Computed values

HSE06 gives a Hf atom (bonded to 5 O at 1.94 to 2.18 Å; 2.2 Å from the defect's centre; 0.4 Å into the amorphous SiO2 from the SiO2/HfO2 interface nearest the channel's upper face) at an O vacancy (charge 0; 1.0 Å into the amorphous SiO2 from the SiO2/HfO2 interface nearest the channel's upper face) in a stack of HfO2/SiO2/(110) Si heterostructure (remark: one small model of the interface) a Hf IAO charge (ground state) of 1.51 e.